We ran DD-PBE0 on HSE06 geometries on Si_Hf–P_Si in hafnium orthosilicate (space group I41/amd) (charge 0, spin 1/2, about C1 symmetry, nucleus: Hf with 8 O at 2.11 to 2.26 Å, 6.21 Å from the atom with the most spin) (remark: the isotropic part lacks core polarization) and found that its isotropic ¹⁷⁷Hf hyperfine coupling a is 2.23 MHz and its axial ¹⁷⁷Hf hyperfine coupling b (A∥ = a + 2b) is 0.12 MHz.

When the etch step CH3Cl(g) → CH3 (on 1 O) + Cl (on 1 Al) (CH3Cl breaking its C-Cl bond) on bare α-Al2O3(1-102) (1.22 nm² cell) is calculated with rev-vdW-DF2//r2SCAN+rVV10 (remark: not checked against measurements), the activation barrier (from the adsorbed state) is 1.47 eV, the transition-state energy (relative to the separated reactants) is 0.76 eV and the reverse barrier is 1.83 eV.

We ran r²SCAN on Ru migration by the vacancy mechanism in TiAl3 (space group I4/mmm) (starting from Ru on Al's site and a vacancy of Al, whose lowest pair has Ru moved to Ti's site) and found that its Bader charge of Ru (at the transition state) is -2.38 e, its magnetic moment of Ru (at the transition state) is 0 μB, its relaxation volume (at the transition state) is -5.0 Å³, its shortest Ru-Al distance (at the transition state) is 2.62 Å and its shortest Ru-Ti distance (at the transition state) is 2.66 Å.

We ran HSE06 on r2SCAN geometries on an O atom (of a hydroxyl; neighbours In at 2.13 Å (which has 6 O), In at 2.29 Å (6 O), In at 2.31 Å (5 O); H at 0.989 Å; 0.99 Å from the defect) at interstitial H (charge +1; as a hydroxyl; nearest metals In at 2.3 Å, In at 2.6 Å, In at 2.7 Å, In at 2.7 Å and Ga at 3.0 Å) in amorphous indium-gallium oxide (2:1 In:Ga) (remark: such values missed their lab check; a learned potential made the glass; the sign means little, as η is near 1) and found that its quadrupole coupling C_Q of ¹⁷O is 4.14 MHz and its field-gradient asymmetry η is 0.99.

We ran r2SCAN-D4/SMD//B3LYP-D4 on neutral In–P bond hydrolysis in In(OH)2(H2O)–PH2 (InP cluster model) in water (no further explicit waters, etchant at 1 mol/L, hydrolysis) (remark: this method missed its lab check; includes the metal's uptake of water; the metal may hold too few waters) and found that its Gibbs energy of the first transition state relative to the separated reactants (2 H transfers, 25 °C) is 85.5 kJ/mol, its Gibbs energy of the intermediate relative to the separated reactants (with the bond whole and no new group other than water on the metal, 25 °C) is 35.3 kJ/mol and its Gibbs energy of the second transition state relative to the separated reactants (In-P breaks, 25 °C) is 50.7 kJ/mol.

When Rh_Ga in IGZO (space group P2/m) (Ga and Zn ordered in rows, charge 0, spin 1, about Cs symmetry, nucleus: O with 1 Ga at 1.87 Å, 2 Zn at 1.97 to 2.25 Å and 1 Rh at 2.05 Å, 2.05 Å from the atom with the most spin, mean of 2 alike) is calculated with PBEsol on HSE06 geometries, the isotropic ¹⁷O hyperfine coupling a is -24.3 MHz, the axial ¹⁷O hyperfine coupling b (A∥ = a + 2b) is -6.51 MHz, the quadrupole coupling eQVzz/h of ¹⁷O is 5.27 MHz and the net spin on the atom (in its Voronoi cell) is 0.161 electrons.

We ran r2SCAN ΔSCF on an O atom (neighbours Ga at 1.88 Å (which has 4 O), Zn at 2.07 Å (4 O), In at 2.10 Å (4 O), Zn at 2.49 Å (5 O); 2.48 Å from the defect) at an O vacancy (charge +2; the missing O was bonded to 1 In, 1 Ga and 2 Zn; nearest metals In at 2.2 Å, Zn at 2.3 Å, Ga at 2.5 Å, Zn at 2.6 Å and In at 3.6 Å) in amorphous indium gallium zinc oxide with an atomic ratio of In:Ga:Zn = 3:2:1 (remark: not checked against measurements; a learned potential made the glass; includes a lasting rearrangement of the glass; without the cell's charged background, about 0.2 eV higher per unit of positive charge) and found that its core-level O 1s binding-energy shift (relative to its element's mean in the defect-free film) is 1.08 eV.

We ran transition-state theory with Eckart tunneling on ωB97M-V//ωB97X-D3(BJ) on the gas-phase protolysis TaH3Cp2 + CH3C(O)OH → TaH2(CH3C(O)O)Cp2 + H2 (remark: this method missed its lab check on rates; part of the path wasn't followed, so the barrier may be higher) and found that its log10 of the rate constant in cm³ molecule⁻¹ s⁻¹ (100 °C, high-pressure limit) is -27.2, its log10 of the rate constant in cm³ molecule⁻¹ s⁻¹ (200 °C, high-pressure limit) is -24.6, its log10 of the rate constant in cm³ molecule⁻¹ s⁻¹ (300 °C, high-pressure limit) is -22.9 and its log10 of the rate constant in cm³ molecule⁻¹ s⁻¹ (400 °C, high-pressure limit) is -21.7.